HSE predicts that a substitutional fluorine impurity (F_O) in amorphous In-Ga-Zn-O of composition In:Ga:Zn = 1:1:2 (O site, original bond lengths 1.83 Å (Ga) and 1.95, 1.97, 2.05 Å (Zn)) (remark: a learned potential made the glass; not checked against measurements; one site in one model) has an energy of the oxygen vacancy filling reaction with half a molecule of F₂ (defect charge 0 unfilled and +1 filled, Fermi level at the conduction band minimum, negative if favoured) of -4.07 eV and an energy of the oxygen vacancy filling reaction with half a molecule of F₂ (defect charge +2 unfilled and +1 filled, Fermi level at the conduction band minimum, negative if favoured) of -4.88 eV.

r²SCAN gives P segregant at the Ti-terminated Ru(0001)/TiN(111) coincidence interface (Γ = 1/1.01 atoms/nm², 16:13 interface supercell, twisted by 13.9°, TiN lattice strained 0.3% and 0.3%) (remark: this method missed its lab check; an idealized interface, with no sites tried inside the TiN; the conductor would break within itself first) a Rice-Wang strengthening energy per solute atom (positive = strengthening, negative = embrittling), solute remaining on the Ru surface of -1.25 eV and a segregation-induced change in ideal work of fracture per unit area, solute ending up on the Ru fracture surface of -0.20 J/m2.

r2SCAN ΔSCF on r2SCAN+rVV10 geometries predicts that a surface Si atom (bonded to 4 N; 3.6 Å below the adsorbate-free surface's top heavy atom) beside intact adsorbed ZrCp(NMe2)3 on a-Si₃N₄ with 4.3 NH₂ sites and 4.3 NH sites per nm² of surface (adsorption density 0.86 nm⁻²) (remark: its lab check passed, but had no case like this; one small patch, and a learned potential made the glass; the surface is metastable, as it has a lower form; partly dissociated, with a bond stretched by over 18%; a bond of the surface opens) has a Si 2p3/2 core-electron binding energy (CEBE) from the adsorbate-free substrate's vacuum level on a scale anchored to one measured line of 105.28 eV, a Si 2p3/2 binding energy shift relative to the substrate peak of 0.05 eV, an initial-state Si 2p3/2 chemical shift referenced to the substrate signal of 0.11 eV and a ΔBE_final(Si 2p3/2) vs. substrate peak of -0.06 eV.

HSE06 on r2SCAN+rVV10 geometries gives antipolar orthorhombic (Pbca) ZrO2 with Si on 6.25% of the cation sites, with the dopants filling adjacent cation planes in turn, normal to the polar phase's c axis (Zr₃₀Si₂O₆₄ cell at its equilibrium lattice parameters) (remark: not checked against measurements) an offset of the highest occupied level from that of the polar Pca2_1 phase, aligned at the anions of -0.29 eV and a conduction-band offset relative to the polar Pca21 phase (anion-aligned) of -0.23 eV.

HSE gives a defect pair of a substitutional N atom and a substitutional Si atom in diamond (carbon) (most stable geometry for each charge state) a V_rel (q = +1, EF = VBM) of 8.2 Å3, a relaxation volume at charge +1, Fermi level at the bottom of the conduction band of 9.1 Å3, a formation energy shift per percent of tensile biaxial (001) strain, q = +1, at EF = EV of -425 meV/%, a rate of change of the formation energy with uniaxial-stress tensile strain along [110], q = +1, Fermi energy at the valence band edge, lowest value over orientations of -221 meV/% and a maximum strain derivative of the defect formation energy over orientations, uniaxial tension along [110], charge state +1, Fermi level at the VBM of -200 meV/%.

B3LYP-D4/C-PCM with no outer waters gives aqueous [Cu(S2O3)(H2O)3]⁻ (roughly seesaw, singlet, ligand bound by 1 S; ligand, in any protonation state: thiosulfate) a Cu–S(ligand) distance of 2.216 angstrom, a shortest Cu–Ow bond distance of 2.055 angstrom and a largest Cu–Ow bond distance of 2.391 angstrom.

ωB97X-D3(BJ) gives gaseous SnMe3(OCH2CF3)⁺ (doublet, cation of: trimethyl(2,2,2-trifluoroethoxo)tin) a highest Hirshfeld spin population on one methyl ligand of 0.74 and a Hirshfeld spin population on the 2,2,2-trifluoroethoxo ligand of 0.03.

ωB97X-D3(BJ) gives gaseous AlOCl2⁻ (singlet, anion of: dichlorooxoaluminium) an ω_1 (harmonic, 6 modes in ascending order) of 162 cm⁻¹, an ω_2 (harmonic, 6 modes in ascending order) of 220 cm⁻¹, an ω_3 (harmonic, 6 modes in ascending order) of 258 cm⁻¹, an ω_4 (harmonic, 6 modes in ascending order) of 403 cm⁻¹, an ω_5 (harmonic, 6 modes in ascending order) of 484 cm⁻¹ and an ω_6 (harmonic, 6 modes in ascending order) of 1052 cm⁻¹.